First-principles data

* Ti2NbMn3 in P4/mmm, -2.25% uniaxial strain along [001]: PBEsol cell volume per atom 12.9 Å³/atom
* RbLiPtF₆ in P312, #149: r2SCAN cell volume per atom 16.5 Å³/atom
* SmNiRuGe2 in I-4m2: HSE06 (remark: doubtful: the cell isn't fully relaxed) cell volume per atom 17.9 Å³/atom
* Ni₂Cu in P3̄m1, #164, (0001)-plane biaxial strain: -0.75%: EAM (force field) cell volume per atom 11.1 Å³/atom
* Rb₂PdS₂ in Cmc2₁, #36: PET-OMat-S (machine-learned potential) cell volume per atom 28.0 Å³/atom
* Fe3Al2Ge in P-3m1: PBEsol cell volume per atom 11.4 Å³/atom
* hcp Kr in P6₃/mmc, #194: HSE06+D3 cell volume per atom 57.6 Å³/atom
* Hg₂Pt₂Ga in Immm, #71: PBEsol cell volume per atom 18.4 Å³/atom